DFT results

## SrHo2S4 in Pnma
r2SCAN results
formation energy per atom: -2.5 eV/atom

## Zn₂OS in I4̄2d, Li incorporated on the Zn sublattice (Li_{Zn}), in the growth environment that most promotes this defect
r2SCAN with HSE06 band edges results
remark: further charges may be stable
defect formation energy at the valence band maximum (q = 0): 1.50 eV
defect formation energy at the valence band maximum (q = -1): 2.12 eV